- CoCrY2O6 (P-6m2): r2SCAN (remark: doubtful: it includes the strain energy of another functional's geometry) ΔHf -2.68 eV/atom
- CdLiCsF4 (P4/mmm): PBE ΔHf -2.33 eV/atom
- Sr2ZrHfO6 (P4/mmm): r2SCAN (remark: doubtful: it includes the strain energy of another functional's geometry) ΔHf -3.65 eV/atom
- Mo3Cr3Ga2 (R32): r2SCAN ΔHf 0.03 eV/atom
- ZnTiCO (R3m): PBE ΔHf -0.79 eV/atom
- NaLaTi2O6 (sodium lanthanum titanate) (Pmm2): LDA ΔHf -3.46 eV/atom
- AgAuI2 (R3m): PET-OMat-S (machine-learned potential) ΔHf -0.21 eV/atom
- NbWS4 (P-6m2): rVV10 ΔHf -1.02 eV/atom
- MAB phase AlMo2B2 (Cmmm): SCAN (remark: doubtful: it includes the strain energy of another functional's geometry) ΔHf -0.45 eV/atom
- Co7Mo3W3 (R3m): LAK (remark: doubtful: it includes the strain energy of another functional's geometry) ΔHf 0.22 eV/atom
- AlGaInSb3 (Cm): PBEsol ΔHf -0.09 eV/atom
- Ta2GaAl (Cmmm): PBEsol (remark: doubtful: it includes the strain energy of another functional's geometry) ΔHf -0.18 eV/atom
- BiAu2SbTe4 (Cc): PBEsol (remark: doubtful: it includes the strain energy of another functional's geometry) ΔHf -0.04 eV/atom
- MoNbSe2Te2 (Pm): PBE (remark: doubtful: it includes the strain energy of another functional's geometry) ΔHf -0.51 eV/atom
- NbNa2SbO6 (R-3), R-3 ordering, 100% unlike pairs: WC (remark: doubtful: it includes the strain energy of another functional's geometry) ΔHf -2.08 eV/atom
- half-Heusler FeTaSb: r2SCAN ΔHf -0.19 eV/atom